Computed values

Compound, Space group, System, Method, Remark, Result
RhCl(CO)2 on C2H5-precovered Rh(111) (5.0 C2H5/nm²), -, in-plane cell area 1.01 nm², optB88-vdW//rev-vdW-DF2, "the same calculation in rev-vdW-DF2 missed its lab check on clean surfaces; the layer rearranges into a higher form than its reference, and a lower one may exist", E_ads (negative if bound) -2.25 eV; change in E_ads with respect to the pristine surface (positive = less strongly bound) 1.29 eV
ScPtGa, Pnma, -, r2SCAN, not checked against measurements, "total Fermi surface area, summed over both spins 22.6 Å⁻²; average carrier speed at the Fermi level 6.00 ×10⁵ m/s; density of states at the Fermi level 0.437 states/(eV atom)"
amorphous gallium zinc oxide (1:1 Ga:Zn) with one O replaced by F, -, "first shell of the O site before the defect is introduced: Ga at 1.91 Å, Zn at 1.98, 2.00 and 2.02 Å", DD-PBE0, a learned potential made the glass; not checked against measurements; one site in one model, "Fermi level, counted upwards from the conduction band minimum, at which the ion takes two electrons and parts into a neutral O vacancy and a distant ion (charge +1) 0.27 eV"
amorphous Ta2O5 with 4.7 OH per nm², -, "surface O atom (bonded to 2 Ta; 2.0 Å below the adsorbate-free surface's top heavy atom) beside the adsorbed product of the step O-H* + O-AlMe2* → (O)2AlMe* + CH4 (earlier: AlMe3 monomer binds at O-H and loses Me as CH4), coverage 0.79 per nm²", r2SCAN on r2SCAN+rVV10 geometries, "one small patch, and a learned potential made the glass; the surface is metastable, as it has a lower form; the product may have lower forms", "Bader effective charge of oxygen in the ground state -1.17 e; Bader charge on O in the core-hole state, including the charge of the hole -0.72 e"